DFT results

Q: What does rev-vdW-DF2 give for the cyclo[CH(CH2CH3)CH2CH2CH2CH2] surface species on ruthenium (10-15)?
A: The smallest bond length between C of the adsorbate and Ru of the surface is 2.54 Å, the smallest bond length between H of the adsorbate and Ru of the surface is 2.00 Å, the d_max(C-C) within the adsorbate is 1.55 Å and the intra-adsorbate C–H bond length is 1.14 Å.